Calculated properties

ordered ZnS0.6Te0.4 (space group R3m, rhombohedral) (-2% axial strain in the [11-20] direction) was studied in PET-MAD-S 1.6 (machine-learned potential), where its strain energy Es equals 2.528 meV atom⁻¹ and its uniaxial stress (tension positive) equals -1.694 GPa.